[r2SCAN+U] CoF4Fe (space group P21/c, monoclinic): one-dimensional rms displacement of Co atoms at 298 K = 0.082 angstrom, one-dimensional rms displacement of Fe atoms at 298 K = 0.084 angstrom, one-dimensional rms displacement of F atoms at 298 K = 0.110 angstrom
[r²SCAN] pyrochlore terbium stannate: one-dimensional rms displacement of Tb atoms at 298 K = 0.073 angstrom, one-dimensional rms displacement of Sn atoms at 298 K = 0.052 angstrom, one-dimensional rms displacement of O atoms at 298 K = 0.074 angstrom
[r²SCAN] Cr2Se4V (space group C2/m, monoclinic): one-dimensional rms displacement of Cr atoms at 298 K = 0.080 angstrom, one-dimensional rms displacement of V atoms at 298 K = 0.082 angstrom, one-dimensional rms displacement of Se atoms at 298 K = 0.080 angstrom
[r²SCAN] O6Si2Zr (space group C2/c, monoclinic): one-dimensional rms displacement of Zr atoms at 298 K = 0.065 angstrom, one-dimensional rms displacement of Si atoms at 298 K = 0.070 angstrom, one-dimensional rms displacement of O atoms at 298 K = 0.091 angstrom
[r2SCAN+rVV10] ErS2Tl (space group R-3m, rhombohedral): one-dimensional rms displacement of Tl atoms at 298 K = 0.147 angstrom, one-dimensional rms displacement of Er atoms at 298 K = 0.086 angstrom, one-dimensional rms displacement of S atoms at 298 K = 0.092 angstrom
[r2SCAN+rVV10] H2Ra2Te (space group I4/mmm, tetragonal): one-dimensional rms displacement of Ra atoms at 298 K = 0.114 angstrom, one-dimensional rms displacement of H atoms at 298 K = 0.175 angstrom, one-dimensional rms displacement of Te atoms at 298 K = 0.119 angstrom
[r²SCAN] anatase (titania): one-dimensional rms displacement of Ti atoms at 298 K = 0.070 angstrom, one-dimensional rms displacement of O atoms at 298 K = 0.082 angstrom
[r²SCAN] Cs2F6KRh (space group Fm-3m, cubic): one-dimensional rms displacement of Cs atoms at 298 K = 0.136 angstrom, one-dimensional rms displacement of K atoms at 298 K = 0.108 angstrom, one-dimensional rms displacement of Rh atoms at 298 K = 0.090 angstrom, one-dimensional rms displacement of F atoms at 298 K = 0.147 angstrom
[r²SCAN] O9P2Sr2Te (space group P-1, triclinic): one-dimensional rms displacement of Sr atoms at 298 K = 0.101 angstrom, one-dimensional rms displacement of P atoms at 298 K = 0.083 angstrom, one-dimensional rms displacement of Te atoms at 298 K = 0.080 angstrom, one-dimensional rms displacement of O atoms at 298 K = 0.109 angstrom
[r²SCAN] Ba5O9Rh2 (space group P321, trigonal): one-dimensional rms displacement of Ba atoms at 298 K = 0.095 angstrom, one-dimensional rms displacement of Rh atoms at 298 K = 0.068 angstrom, one-dimensional rms displacement of O atoms at 298 K = 0.097 angstrom
[r²SCAN] pyrochlore gadolinium ruthenate: one-dimensional rms displacement of Gd atoms at 298 K = 0.076 angstrom, one-dimensional rms displacement of Ru atoms at 298 K = 0.052 angstrom, one-dimensional rms displacement of O atoms at 298 K = 0.073 angstrom
[r²SCAN] AgSSe2SrY (space group Cmcm, orthorhombic): one-dimensional rms displacement of Ag atoms at 298 K = 0.118 angstrom, one-dimensional rms displacement of Sr atoms at 298 K = 0.119 angstrom, one-dimensional rms displacement of Y atoms at 298 K = 0.091 angstrom, one-dimensional rms displacement of Se atoms at 298 K = 0.097 angstrom, one-dimensional rms displacement of S atoms at 298 K = 0.095 angstrom
[r²SCAN] lithia (space group Fm-3m, cubic): one-dimensional rms displacement of Li atoms at 298 K = 0.095 angstrom, one-dimensional rms displacement of O atoms at 298 K = 0.073 angstrom
[r²SCAN] dicopper trioxide (space group Ia-3, cubic): one-dimensional rms displacement of Cu atoms at 298 K = 0.071 angstrom, one-dimensional rms displacement of O atoms at 298 K = 0.083 angstrom
[r2SCAN+U] Ca2MoO6Y (space group P21/c, monoclinic): one-dimensional rms displacement of Ca atoms at 298 K = 0.090 angstrom, one-dimensional rms displacement of Y atoms at 298 K = 0.067 angstrom, one-dimensional rms displacement of Mo atoms at 298 K = 0.058 angstrom, one-dimensional rms displacement of O atoms at 298 K = 0.091 angstrom
[r2SCAN+rVV10] Fe2P-type barium chloride: one-dimensional rms displacement of Ba atoms at 298 K = 0.118 angstrom, one-dimensional rms displacement of Cl atoms at 298 K = 0.131 angstrom
[r2SCAN+rVV10] Cu2MgSSiTe3 (space group Cm, monoclinic): one-dimensional rms displacement of Cu atoms at 298 K = 0.133 angstrom, one-dimensional rms displacement of Mg atoms at 298 K = 0.130 angstrom, one-dimensional rms displacement of Si atoms at 298 K = 0.098 angstrom, one-dimensional rms displacement of Te atoms at 298 K = 0.106 angstrom, one-dimensional rms displacement of S atoms at 298 K = 0.104 angstrom
[r²SCAN] PdY (space group Cmcm, orthorhombic): one-dimensional rms displacement of Y atoms at 298 K = 0.093 angstrom, one-dimensional rms displacement of Pd atoms at 298 K = 0.105 angstrom
[r²SCAN] CsGa2H8Na (space group R-3, rhombohedral): one-dimensional rms displacement of Cs atoms at 298 K = 0.191 angstrom, one-dimensional rms displacement of Na atoms at 298 K = 0.203 angstrom, one-dimensional rms displacement of Ga atoms at 298 K = 0.185 angstrom, one-dimensional rms displacement of H atoms at 298 K = 0.269 angstrom
[r²SCAN] Cd2OS (space group I-42d): one-dimensional rms displacement of Cd atoms at 298 K = 0.125 angstrom, one-dimensional rms displacement of O atoms at 298 K = 0.110 angstrom, one-dimensional rms displacement of S atoms at 298 K = 0.120 angstrom
[r²SCAN] magnesium pyrovanadate (space group C2/c, monoclinic): one-dimensional rms displacement of Mg atoms at 298 K = 0.090 angstrom, one-dimensional rms displacement of V atoms at 298 K = 0.086 angstrom, one-dimensional rms displacement of O atoms at 298 K = 0.118 angstrom
[r2SCAN+rVV10] FeKSe2 (space group C2/c, monoclinic): one-dimensional rms displacement of K atoms at 298 K = 0.165 angstrom, one-dimensional rms displacement of Fe atoms at 298 K = 0.122 angstrom, one-dimensional rms displacement of Se atoms at 298 K = 0.139 angstrom
[r2SCAN+rVV10] Ca2MgSbAs (space group Cmc21): one-dimensional rms displacement of Ca atoms at 298 K = 0.110 angstrom, one-dimensional rms displacement of Mg atoms at 298 K = 0.103 angstrom, one-dimensional rms displacement of Sb atoms at 298 K = 0.094 angstrom, one-dimensional rms displacement of As atoms at 298 K = 0.102 angstrom
[r²SCAN] Nd2Tc2O7 (space group Fd-3m): one-dimensional rms displacement of Nd atoms at 298 K = 0.080 angstrom, one-dimensional rms displacement of Tc atoms at 298 K = 0.054 angstrom, one-dimensional rms displacement of O atoms at 298 K = 0.075 angstrom
[r2SCAN+U] GaMoO6W (space group Pc, monoclinic): one-dimensional rms displacement of Ga atoms at 298 K = 0.063 angstrom, one-dimensional rms displacement of W atoms at 298 K = 0.053 angstrom, one-dimensional rms displacement of Mo atoms at 298 K = 0.055 angstrom, one-dimensional rms displacement of O atoms at 298 K = 0.071 angstrom
[r²SCAN] α-titanium aluminum carbide 312: one-dimensional rms displacement of Ti atoms at 298 K = 0.052 angstrom, one-dimensional rms displacement of Al atoms at 298 K = 0.087 angstrom, one-dimensional rms displacement of C atoms at 298 K = 0.059 angstrom
[r2SCAN+U] BiFeMg2O6 (space group R3, rhombohedral): one-dimensional rms displacement of Bi atoms at 298 K = 0.055 angstrom, one-dimensional rms displacement of Mg atoms at 298 K = 0.072 angstrom, one-dimensional rms displacement of Fe atoms at 298 K = 0.064 angstrom, one-dimensional rms displacement of O atoms at 298 K = 0.072 angstrom
[r²SCAN] Pt2AlCrO8 (space group Immm): one-dimensional rms displacement of Pt atoms at 298 K = 0.044 angstrom, one-dimensional rms displacement of Al atoms at 298 K = 0.059 angstrom, one-dimensional rms displacement of Cr atoms at 298 K = 0.052 angstrom, one-dimensional rms displacement of O atoms at 298 K = 0.066 angstrom
[r²SCAN] double perovskite CdO6Sr2W (space group P21/c, monoclinic): one-dimensional rms displacement of Sr atoms at 298 K = 0.091 angstrom, one-dimensional rms displacement of Cd atoms at 298 K = 0.076 angstrom, one-dimensional rms displacement of W atoms at 298 K = 0.062 angstrom, one-dimensional rms displacement of O atoms at 298 K = 0.096 angstrom
[r²SCAN] N4O3Si3Y2 melilite: one-dimensional rms displacement of Y atoms at 298 K = 0.069 angstrom, one-dimensional rms displacement of Si atoms at 298 K = 0.056 angstrom, one-dimensional rms displacement of O atoms at 298 K = 0.076 angstrom, one-dimensional rms displacement of N atoms at 298 K = 0.077 angstrom
[r²SCAN] Ca4CeN4 (space group C2/m, monoclinic): one-dimensional rms displacement of Ca atoms at 298 K = 0.082 angstrom, one-dimensional rms displacement of Ce atoms at 298 K = 0.070 angstrom, one-dimensional rms displacement of N atoms at 298 K = 0.093 angstrom
[r2SCAN+U] Sr2FePtO6 (space group P21/c): one-dimensional rms displacement of Sr atoms at 298 K = 0.085 angstrom, one-dimensional rms displacement of Fe atoms at 298 K = 0.065 angstrom, one-dimensional rms displacement of Pt atoms at 298 K = 0.051 angstrom, one-dimensional rms displacement of O atoms at 298 K = 0.092 angstrom